Calculated properties

Formula	Space group	Theory	Result
orthorhombic ZrIrPdCu	Pmmm	r2SCAN meta-GGA	average atomic basin volume of zirconium from Bader analysis 11.9 Å3; average atomic basin volume of iridium from Bader analysis 19.9 Å3; average atomic basin volume of palladium from Bader analysis 16.9 Å3; average atomic basin volume of copper from Bader analysis 12.2 Å3
hexagonal Cs3Fe2F9	P63/mmc	r²SCAN+U	average atomic basin volume of cesium from Bader analysis 33.9 Å3; average atomic basin volume of iron from Bader analysis 7.5 Å3; average atomic basin volume of fluorine from Bader analysis 15.5 Å3
NaCeBrCl4	C2/m	r²SCAN+rVV10	average atomic basin volume of sodium from Bader analysis 9.9 Å3; average atomic basin volume of cerium from Bader analysis 18.4 Å3; average atomic basin volume of bromine from Bader analysis 36.8 Å3; average atomic basin volume of chlorine from Bader analysis 36.2 Å3
BaNi3Sb2	C2/m	r2SCAN meta-GGA	average atomic basin volume of barium from Bader analysis 28.1 Å3; average atomic basin volume of nickel from Bader analysis 14.3 Å3; average atomic basin volume of antimony from Bader analysis 27.6 Å3
Y2Ni4As3P	P-4m2	r2SCAN meta-GGA	average atomic basin volume of yttrium from Bader analysis 14.8 Å3; average atomic basin volume of nickel from Bader analysis 12.9 Å3; average atomic basin volume of arsenic from Bader analysis 19.0 Å3; average atomic basin volume of phosphorus from Bader analysis 16.9 Å3
cubic CrRhGa2	Fm-3m	r2SCAN meta-GGA	average atomic basin volume of chromium from Bader analysis 11.4 Å3; average atomic basin volume of rhodium from Bader analysis 18.1 Å3; average atomic basin volume of gallium from Bader analysis 13.1 Å3
C6H8CdI2N4	C2/c	r²SCAN+rVV10	average atomic basin volume of cadmium from Bader analysis 17.2 Å3; average atomic basin volume of carbon from Bader analysis 11.8 Å3; average atomic basin volume of nitrogen from Bader analysis 13.1 Å3; average atomic basin volume of hydrogen from Bader analysis 5.9 Å3; average atomic basin volume of iodine from Bader analysis 47.2 Å3
Rb3ScU2S6	C2/m	r²SCAN+rVV10	average atomic basin volume of rubidium from Bader analysis 27.2 Å3; average atomic basin volume of scandium from Bader analysis 10.9 Å3; average atomic basin volume of uranium from Bader analysis 21.5 Å3; average atomic basin volume of sulfur from Bader analysis 31.5 Å3
tetragonal SrRuPdSn2	P4/nmm	r2SCAN meta-GGA	average atomic basin volume of strontium from Bader analysis 19.3 Å3; average atomic basin volume of ruthenium from Bader analysis 22.6 Å3; average atomic basin volume of palladium from Bader analysis 25.1 Å3; average atomic basin volume of tin from Bader analysis 23.6 Å3
Li3PaO4	I4/mmm	r2SCAN meta-GGA	average atomic basin volume of lithium from Bader analysis 3.1 Å3; average atomic basin volume of protactinium from Bader analysis 15.5 Å3; average atomic basin volume of oxygen from Bader analysis 15.1 Å3
cubic CuAu	Pm-3m	r2SCAN meta-GGA	average atomic basin volume of copper from Bader analysis 10.8 Å3; average atomic basin volume of gold from Bader analysis 18.2 Å3
tetragonal HoRh2Ge2	I4/mmm	r2SCAN meta-GGA	average atomic basin volume of holmium from Bader analysis 16.2 Å3; average atomic basin volume of rhodium from Bader analysis 18.4 Å3; average atomic basin volume of germanium from Bader analysis 16.5 Å3
hexagonal LaNiPd	P-6m2	r2SCAN meta-GGA	average atomic basin volume of lanthanum from Bader analysis 21.8 Å3; average atomic basin volume of nickel from Bader analysis 18.0 Å3; average atomic basin volume of palladium from Bader analysis 23.3 Å3
Hf3Co2Ga4	P-6	r2SCAN meta-GGA	average atomic basin volume of hafnium from Bader analysis 14.3 Å3; average atomic basin volume of cobalt from Bader analysis 15.9 Å3; average atomic basin volume of gallium from Bader analysis 16.6 Å3
Hf5ZrAl3	P63/mcm	r2SCAN meta-GGA	average atomic basin volume of hafnium from Bader analysis 19.2 Å3; average atomic basin volume of zirconium from Bader analysis 17.9 Å3; average atomic basin volume of aluminum from Bader analysis 21.6 Å3
orthorhombic Ti3AuC	Cmcm	r2SCAN meta-GGA	average atomic basin volume of titanium from Bader analysis 10.7 Å3; average atomic basin volume of gold from Bader analysis 27.0 Å3; average atomic basin volume of carbon from Bader analysis 13.8 Å3
monoclinic C4H14MgN2O10P2	P21	r²SCAN+rVV10	average atomic basin volume of nitrogen from Bader analysis 12.1 Å3; average atomic basin volume of hydrogen from Bader analysis 4.1 Å3; average atomic basin volume of magnesium from Bader analysis 4.6 Å3; average atomic basin volume of carbon from Bader analysis 6.0 Å3; average atomic basin volume of phosphorus from Bader analysis 3.7 Å3; average atomic basin volume of oxygen from Bader analysis 16.3 Å3
rhombohedral Y4CuAg2Al	R-3m	r2SCAN meta-GGA	average atomic basin volume of yttrium from Bader analysis 17.2 Å3; average atomic basin volume of copper from Bader analysis 27.4 Å3; average atomic basin volume of silver from Bader analysis 29.6 Å3; average atomic basin volume of aluminum from Bader analysis 29.6 Å3
monoclinic Cs3Ca2NpSe6	C2/m	r²SCAN+rVV10	average atomic basin volume of cesium from Bader analysis 37.3 Å3; average atomic basin volume of calcium from Bader analysis 14.3 Å3; average atomic basin volume of neptunium from Bader analysis 19.7 Å3; average atomic basin volume of selenium from Bader analysis 38.5 Å3
monoclinic Na5Co3F14	P21/c	r²SCAN+U	average atomic basin volume of sodium from Bader analysis 8.5 Å3; average atomic basin volume of cobalt from Bader analysis 7.2 Å3; average atomic basin volume of fluorine from Bader analysis 14.8 Å3
Sr6RhZn	Amm2	r2SCAN meta-GGA	average atomic basin volume of strontium from Bader analysis 46.3 Å3; average atomic basin volume of rhodium from Bader analysis 42.0 Å3; average atomic basin volume of zinc from Bader analysis 34.7 Å3
orthorhombic Pb2InAlS5	Cmc21	r2SCAN meta-GGA	average atomic basin volume of lead from Bader analysis 24.3 Å3; average atomic basin volume of indium from Bader analysis 15.2 Å3; average atomic basin volume of aluminum from Bader analysis 5.2 Å3; average atomic basin volume of sulfur from Bader analysis 28.5 Å3
monoclinic FeSb(PO4)2	P21/m	r²SCAN+U+rVV10	average atomic basin volume of iron from Bader analysis 8.6 Å3; average atomic basin volume of antimony from Bader analysis 17.1 Å3; average atomic basin volume of phosphorus from Bader analysis 2.8 Å3; average atomic basin volume of oxygen from Bader analysis 14.8 Å3
monoclinic Mn2O(BO3)	P21/c	r²SCAN+U	average atomic basin volume of manganese from Bader analysis 9.1 Å3; average atomic basin volume of boron from Bader analysis 1.6 Å3; average atomic basin volume of oxygen from Bader analysis 13.1 Å3
hexagonal LuHSe	P-6m2	r2SCAN meta-GGA	average atomic basin volume of lutetium from Bader analysis 13.3 Å3; average atomic basin volume of hydrogen from Bader analysis 7.1 Å3; average atomic basin volume of selenium from Bader analysis 26.1 Å3
monoclinic Mo2NiP3	C2/m	r2SCAN meta-GGA	average atomic basin volume of molybdenum from Bader analysis 13.3 Å3; average atomic basin volume of nickel from Bader analysis 10.2 Å3; average atomic basin volume of phosphorus from Bader analysis 15.8 Å3
tetragonal Cs3Sn2I5Cl2	I4/mmm	r²SCAN+rVV10	average atomic basin volume of cesium from Bader analysis 43.3 Å3; average atomic basin volume of tin from Bader analysis 23.1 Å3; average atomic basin volume of iodine from Bader analysis 52.2 Å3; average atomic basin volume of chlorine from Bader analysis 40.8 Å3
trigonal K3AgCo2Cl8	P-3m1	r²SCAN+U+rVV10	average atomic basin volume of potassium from Bader analysis 23.3 Å3; average atomic basin volume of silver from Bader analysis 18.2 Å3; average atomic basin volume of cobalt from Bader analysis 12.7 Å3; average atomic basin volume of chlorine from Bader analysis 33.6 Å3
orthorhombic La7Ru2Ga2	Imm2	r2SCAN meta-GGA	average atomic basin volume of lanthanum from Bader analysis 26.5 Å3; average atomic basin volume of ruthenium from Bader analysis 31.7 Å3; average atomic basin volume of gallium from Bader analysis 34.5 Å3
tetragonal Ti2Pt2Au	P4/mbm	r2SCAN meta-GGA	average atomic basin volume of titanium from Bader analysis 9.4 Å3; average atomic basin volume of platinum from Bader analysis 20.8 Å3; average atomic basin volume of gold from Bader analysis 21.2 Å3
monoclinic RaAcAgS3	C2/m	r²SCAN+rVV10	average atomic basin volume of silver from Bader analysis 23.3 Å3; average atomic basin volume of radium from Bader analysis 30.6 Å3; average atomic basin volume of actinium from Bader analysis 24.1 Å3; average atomic basin volume of sulfur from Bader analysis 31.1 Å3
tetragonal Sc2MgFe	P4/mmm	r2SCAN meta-GGA	average atomic basin volume of scandium from Bader analysis 13.9 Å3; average atomic basin volume of magnesium from Bader analysis 23.2 Å3; average atomic basin volume of iron from Bader analysis 29.2 Å3